Q: What does r²SCAN+rVV10 give for Au2BaP (I-4m2)?
A: The volume is 24.2 Å3/atom.

Task: estimate the r²SCAN result for Au6CaIn (Pm-3).
Answer: abs. cross section per particle volume (small sphere in water, 400–700 nm) 22 μm²/μm³ and abs. cross section per particle volume (small sphere in water, 700–1350 nm) 3.8 μm²/μm³

Task: estimate the r²SCAN+rVV10 result for C29H29NO8S2 (P1).
Answer: electron density-of-states effective mass 14 mₑ, conduction-band effective DOS at room temperature 1.4e+21 cm^-3, energy separation between the two lowest conduction bands 0.03 eV, mh* 24 mₑ, DOS effective mass m*_DOS (holes) 12 mₑ and effective density of states for holes at room temperature 1e+21 cm^-3

Task: estimate the HSE06 result for Cs2I6LuNa (Fm-3m).
Answer: theoretical lowest direct bandgap 4.41 eV, theoretical Eg^SOC 4.15 eV and theoretical minimum direct band gap with spin-orbit coupling 4.15 eV

Q: What does r²SCAN+rVV10 give for AsLaY (I4/mmm)?
A: The interband ε2 at 3 eV is 10 and the interband ε2 at 5 eV is 11.

Task: estimate the r²SCAN result for Au4InMgSc2 (R-3m).
Answer: abs. cross section per particle volume (small sphere in water, 400–700 nm) 23 μm²/μm³ and abs. cross section per particle volume (small sphere in water, 700–1350 nm) 4.7 μm²/μm³

Task: estimate the r²SCAN result for LaMnPdSi2 (I-4m2).
Answer: ⟨q_Bader⟩(La) 1.52 e, ⟨q_Bader⟩(Mn) 0.54 e, ⟨q_Bader⟩(Pd) -0.89 e and ⟨q_Bader⟩(Si) -0.59 e

Q: What does r²SCAN give for CO5Sc5 (C2/m)?
A: The electric field gradient Vzz at C is -0.25 ×10²¹ V/m² and the EFG asymmetry parameter η at the C site is 0.56.

Q: What does r²SCAN give for YRh5SnP2 (P4/mmm)?
A: The abs. cross section per particle volume (small sphere in water, 400–700 nm) is 15 μm²/μm³ and the abs. cross section per particle volume (small sphere in water, 700–1350 nm) is 2.2 μm²/μm³.

Q: What does r²SCAN give for Ir3SiZr2 (R-3m)?
A: The product of resistivity and electron mean free path along the least favourable axis is 16.4 ×10⁻¹⁶ Ω m².

Q: What does r²SCAN give for Au2Ru3Y8 (Cmmm)?
A: The average interband contribution to Im(ε) in the 800–2500 nm range is 30.

Task: estimate the r²SCAN result for NiPt3 (Imm2).
Answer: unsigned on-site spin magnetic moment (Ni, w/ SOC) 1.10 μ_B, unsigned on-site spin magnetic moment (Pt, w/ SOC) 0.24 μ_B and total spin magnetic moment with spin-orbit coupling 1.75 μB per formula unit

Q: What does r²SCAN give for Ca2AgZn3Sn4 (P-4m2)?
A: The interband ε2 at 3 eV is 21 and the interband ε2 at 5 eV is 5.1.

Task: estimate the r²SCAN result for barium cerate (Pnma).
Answer: electron density-of-states effective mass 49 mₑ, conduction-band effective DOS at room temperature 8.7e+21 cm^-3, energy separation between the two lowest conduction bands 0.00 eV, mh* 2.0 mₑ, DOS effective mass m*_DOS (holes) 2.4 mₑ and effective density of states for holes at room temperature 9.4e+19 cm^-3

Q: What does HSE06 give for Ag2HfS3 (Cmce)?
A: The theoretical bandgap is 1.96 eV.

Q: What does r²SCAN+U give for B4Cr3O12Sr (R32)?
A: The elastic modulus c11 is 363 GPa, the elastic modulus c12 is 157 GPa, the elastic modulus c13 is 112 GPa, the elastic modulus c33 is 195 GPa, the elastic modulus c44 is 67.6 GPa and the elastic modulus c14 is 34.4 GPa.